Ba3Al2Ge2 [Immm], (001) surface by PET-MAD (on structures that it relaxed, not DFT) -> MLIP activation barrier E$_a$ for NH$_3$ dissociation from the gas phase at MLIP-optimized geometries 0.32 eV, activation energy for NH$_3$* dissociation (ML potential energies and geometries) 0.85 eV
ZrBeSi [#194], (10-12)-oriented surface by PET-MAD (on structures that it relaxed, not DFT) -> MLIP activation barrier E$_a$ for NH$_3$ dissociation from the gas phase at MLIP-optimized geometries 0.00 eV, activation energy for NH$_3$* dissociation (ML potential energies and geometries) 0.69 eV
LaZrSn [#139], (001)-oriented surface by PET-MAD, on structures that it relaxed and DFT didn't (remark: on (001), nearest to La and Sn) -> MLIP activation barrier E$_a$ for NH$_3$ dissociation from the gas phase at MLIP-optimized geometries 0.50 eV, activation energy for NH$_3$* dissociation (ML potential energies and geometries) 1.05 eV, MLIP transition-state energy for NH$_3$ dissociation on MLIP-relaxed structures 0.50 eV
YCoC [#131], (101)-oriented surface by PET-MAD (on structures that it relaxed, not DFT) -> MLIP activation barrier E$_a$ for NH$_3$ dissociation from the gas phase at MLIP-optimized geometries 0.00 eV, activation energy for NH$_3$* dissociation (ML potential energies and geometries) 0.66 eV